DFT results

orthorhombic NbIrAgPt (space group Pmmm, no. 47) by DFT-r2SCAN => density of states within about 0.2 eV of the Fermi level 0.952 states/eV per atom, mean Fermi velocity 3.177 10⁵ m/s, Drude plasma energy (mean over directions) 4.767 eV, resistivity times mean free path, ρλ (mean over directions) 8.683 10⁻¹⁶ Ω m²
cubic Ti₃InB (space group Pm-3m, no. 221) by optB88-vdW => density of states within about 0.2 eV of the Fermi level 0.755 states/eV per atom
CuAlSn2O6 (space group R3), at 8 GPa by DFT-r2SCAN => density of states within about 0.2 eV of the Fermi level 0.604 states/eV per atom
orthorhombic Ti₂WPd₃Ge₃ (space group Amm2, no. 38) by r2SCAN+SOC => density of states within about 0.2 eV of the Fermi level 0.680 states/eV per atom
TaIr3 (space group P63/mmc) by DFT-PBEsol => density of states within about 0.2 eV of the Fermi level 0.354 states/eV per atom
tetragonal Zr₂PdAuCu₂In₂ (space group P-4m2, no. 115) by revTPSS => density of states within about 0.2 eV of the Fermi level 0.220 states/eV per atom
cubic ZrIrCuIn (space group F-43m, no. 216) by HSE03 => density of states within about 0.2 eV of the Fermi level 0.630 states/eV per atom, mean Fermi velocity 4.222 10⁵ m/s, shear modulus (Hill average) 46.57 GPa, Young's modulus (Hill average) 127.5 GPa, elastic constant C11 193.9 GPa, elastic constant C12 147.0 GPa
orthorhombic LaYPt₂ (space group Amm2, no. 38) by DFT-PBEsol => density of states within about 0.2 eV of the Fermi level 0.655 states/eV per atom, mean Fermi velocity 4.856 10⁵ m/s
trigonal CaCoPtO₆ (space group P312, no. 149) by DFT-HSE06 (remark: doubtful: the run may have ended in a false, metastable or unconverged electronic or spin state) => density of states within about 0.2 eV of the Fermi level 0.109 states/eV per atom, spin polarisation near the Fermi level -100 %, largest spin moment on one atom 0.698 μB
Hf2MnRh (space group P4/mmm) by r2SCAN+rVV10 => density of states within about 0.2 eV of the Fermi level 0.257 states/eV per atom, mean Fermi velocity 4.391 10⁵ m/s
tetragonal NbAuAl₂ (space group P4/mmm, no. 123), fixed NbRhAl₂ cell by MS0 => density of states within about 0.2 eV of the Fermi level 0.303 states/eV per atom, mean Fermi velocity 6.471 10⁵ m/s
hexagonal MoTaSe₄ (space group P-6m2, no. 187), fixed MoVSe₄ cell by rVV10 => density of states within about 0.2 eV of the Fermi level 0.460 states/eV per atom
tetragonal Ti₂Ru (space group I4/mmm, no. 139) by DFT-r2SCAN => density of states within about 0.2 eV of the Fermi level 0.971 states/eV per atom, mean Fermi velocity 3.149 10⁵ m/s, Drude plasma energy (in the basal plane) 5.122 eV, Drude plasma energy (along c) 3.013 eV, resistivity times mean free path, ρλ (mean over directions) 9.262 10⁻¹⁶ Ω m², resistivity times mean free path, ρλ (in the basal plane) 7.271 10⁻¹⁶ Ω m²
orthorhombic Cu₂GeS₂Se (space group Imm2, no. 44), (001) plane strained biaxially by +1%, remaining dimensions unchanged by DFT-PBEsol => density of states within about 0.2 eV of the Fermi level 0.073 states/eV per atom, energy relative to the unstrained cell 2.052 meV/atom, mean in-plane stress, positive in tension 1.686 GPa
hexagonal Hf₂GaC (space group P6₃/mmc, no. 194) by DFT-r2SCAN => density of states within about 0.2 eV of the Fermi level 0.268 states/eV per atom
tetragonal SrAgSi₃ (space group I4mm, no. 107), (110) plane strained biaxially by +2.4%, remaining dimensions unchanged by DFT-HSE06 => density of states within about 0.2 eV of the Fermi level 0.193 states/eV per atom, energy relative to the unstrained cell 11.42 meV/atom, mean in-plane stress, positive in tension 3.643 GPa
Hf2CuNi3Al2 (space group P-4m2) by DFT-r2SCAN => density of states within about 0.2 eV of the Fermi level 0.584 states/eV per atom
rhombohedral SnGe₂C (space group R3m, no. 160), (0001) in-plane biaxial strain of -2% by DFT-r2SCAN => density of states within about 0.2 eV of the Fermi level 0.052 states/eV per atom, energy relative to the unstrained cell 11.48 meV/atom, mean in-plane stress, positive in tension -4.926 GPa
tetragonal VPd₇ (space group I4/mmm, no. 139), uniaxially strained by +2% along [110] by optB88-vdW => density of states within about 0.2 eV of the Fermi level 0.986 states/eV per atom
hexagonal Mg₃Ir₂PtIn₃ (space group P-62m, no. 189) by DFT-HSE06 => density of states within about 0.2 eV of the Fermi level 0.349 states/eV per atom
La3AuCu2 (space group P4/mmm) by DFT (LDA) (remark: doubtful) => density of states within about 0.2 eV of the Fermi level 0.959 states/eV per atom
tetragonal ordered LaRuGe₀.₅Si₀.₅ (space group P4mm, no. 99), P = 8 GPa by DFT-HSE06 => density of states within about 0.2 eV of the Fermi level 0.635 states/eV per atom
trigonal Sc₂HfRu₂ (space group P-3m1, no. 164) by N12-SX => density of states within about 0.2 eV of the Fermi level 0.488 states/eV per atom
hexagonal YMoC₂ (space group P6₃/mmc, no. 194) by DFT-r2SCAN => density of states within about 0.2 eV of the Fermi level 0.414 states/eV per atom